Computed values

## Sc₂SbTe in No. 59, on the lattice of Sc2SbSe
DFT-r2SCAN results
bulk modulus B_0: 102 GPa

## Fe7Al2 in P-3m1
PET-OMat-S (machine-learned potential) results
bulk modulus B_0: 148 GPa

## InPdPt₂Mg₄ in No. 166
DFT-PBEsol results
bulk modulus B_0: 100 GPa

## BaCaO2 in P4/mmm
DFT-HSE06 results
bulk modulus B_0: 88 GPa

## Mo3Hf2Ta3C8 in P2/m
MACE-MPA-0 (machine-learned potential) results
bulk modulus B_0: 342 GPa

## LiAg₉ in No. 47
PET-MAD-S 1.6 (machine-learned potential) results
bulk modulus B_0: 78 GPa

## In₂Pd in No. 140
MACE-MPA-0 (machine-learned potential) results
bulk modulus B_0: 67 GPa

## SnAl₂Rh₂ in No. 164, on the lattice of Rh2In2Sn
DFT-HSE06 results
bulk modulus B_0: 78 GPa

## ZnCdSr₂O₂Te₂ in No. 156
DFT-PBEsol results
bulk modulus B_0: 50 GPa

## Nb₃Ta₅N₆ in No. 12
DFT-PBEsol results
bulk modulus B_0: 321 GPa

## InCuAg₂S₄ in No. 39
PET-OMat-S (machine-learned potential) results
bulk modulus B_0: 61 GPa

## TlHCl₂ in No. 11
vdW-DF-cx results
remark: doubtful: it relaxed to a cell whose proportions differ from the given one's by over 8%
bulk modulus B_0: 7 GPa

## Sr5Bi2OSe in P4/mmm
DFT-HSE06 results
bulk modulus B_0: 41 GPa

## orthorhombic perovskite VCaO₃
PET-OMAD-S (machine-learned potential) results
bulk modulus B_0: 194 GPa

## Sn₂Li₄Ba₂SeS₅Te₂ in No. 8
PET-OMat-S+D3(BJ) (machine-learned potential) results
bulk modulus B_0: 33 GPa

## AlSe₂ in No. 2
r²SCAN+D3(BJ) results
bulk modulus B_0: 21 GPa

## Mg₃S₂Se in No. 160
PET-OMat-S (machine-learned potential) results
bulk modulus B_0: 50 GPa

## FeSbP in No. 31, on the lattice of RuSbP
DFT-r2SCAN results
bulk modulus B_0: 81 GPa

## UPTe in No. 129
DFT-PBEsol results
bulk modulus B_0: 87 GPa

## La6As3PSe2 in C2/m
DFT-PBEsol results
bulk modulus B_0: 75 GPa

## AuLa in No. 221
PET-OMat-S (machine-learned potential) results
bulk modulus B_0: 66 GPa

## KTaSe2 in P63/mmc
DFT-PBEsol results
bulk modulus B_0: 66 GPa

## Al₄RuPt₂ in No. 160
MACE-MPA-0 (machine-learned potential) results
bulk modulus B_0: 146 GPa

## Cu3HgZn in C2/c
PET-OMat-S (machine-learned potential) results
bulk modulus B_0: 107 GPa

## In₄NPAs₂ in No. 115
MACE-MPA-0 (machine-learned potential) results
bulk modulus B_0: 69 GPa

## HgPbBaO₂I₂ in No. 8
MACE-MPA-0+D3(BJ) (machine-learned potential) results
bulk modulus B_0: 34 GPa

## BiPbPO₆ in No. 149
DFT-r2SCAN results
bulk modulus B_0: 113 GPa

## W7Ni in I4/mmm
EAM (force field) results
bulk modulus B_0: 264 GPa

## MoHfTi₂C₄ in No. 12
PET-OMat-S (machine-learned potential) results
bulk modulus B_0: 265 GPa

## W2Ir3Ru3 in P-3m1
DFT-r2SCAN results
bulk modulus B_0: 361 GPa

## Hf₂ScLiO₆ in No. 146, on the lattice of LiScPb2O6
DFT-PBEsol results
bulk modulus B_0: 104 GPa

## GaIn₂BSb₄ in No. 121
DFT-PBEsol results
bulk modulus B_0: 54 GPa